Calculated properties

LaCo₂AlO₅ (P1); r2SCAN+U; magnetization M: 0.10 μB/atom
Nb3C2 (Fddd); r2SCAN meta-GGA; formation enthalpy: -0.63 eV atom⁻¹
Mo₃B (I4̄m2); r2SCAN meta-GGA; V/N: 13.0 Å^3/atom
Sr₄Nb₅O₁₅ (111) (C2/m); r2SCAN meta-GGA; surface formation energy: 1.16 J/m^2
SnN₂O₆ (P2₁); r2SCAN+rVV10; formation enthalpy: -0.76 eV atom⁻¹
HgBe4Se5 (P21); r2SCAN+rVV10; V/N: 18.9 Å^3/atom
TiNiGe (101) (Pnma), non-spin-polarized; r2SCAN meta-GGA; surface formation energy: 2.06 J/m^2
ScNi₂Al₂Si (Cmmm), non-spin-polarized; r2SCAN meta-GGA; formation enthalpy: -0.68 eV atom⁻¹